formula	case	functional	remark	substitutional carbon energy relative to the most stable carbon state there [eV]	energy difference between interstitial C and the most stable state of C there [eV]
carbon diffusion along the Σ11 (113)[1-10] symmetric tilt grain boundary in face-centered cubic gold	-	r²SCAN	this method missed its lab check	0.26	0.00
C diffusion along the bcc W Σ5[001](310) STGB	-	r²SCAN	this method missed its lab check	2.70	0.00
C diffusion along the coincidence interface of Cu(111) with two sheets of 2H-MoS2	matched at 19:12 surface cells, rotated by 6.6°, MoS2 strained by -0.2% and -0.2%	rev-vdW-DF2	the same calculation in r2SCAN missed its lab check; an idealized interface	0.59	0.00
C diffusion along the coincidence interface of Cu(111) with Mo(110)	matched at 10:8 surface cells, rotated by 5.3°, Mo strained by 0.3% and -1.7%	RPBE	the same calculation in r2SCAN missed its lab check; an idealized interface	0.95	0.00
C diffusion along the coincidence interface of Ir(111) with Si-terminated 3C-SiC(111)	matched at 4:3 surface cells, rotated by 30°, SiC strained by 1.9% and 1.9%	RPBE	the same calculation in r2SCAN missed its lab check; an idealized interface	0.97	0.00